Calculated properties

compound	space group	system	method	remark	strain derivative of the migration barrier for biaxial strain in the (001) plane (tensile positive) [meV/%]	lowest (signed) strain coefficient of the migration energy among orientations, under uniaxial tension along [100] [meV/%]	highest change in migration barrier per unit tensile strain over all orientations, uniaxial stress along [100] [meV/%]
alpha-quartz SiO2	P3221	Cr migration by the interstitial mechanism, path: the lowest for long-range travel along one line, charge 0	DFT (PBEsol)	a rival form or path lies close; the supercell may bias an open shell's anisotropy; not checked against measurements	-14	-10	1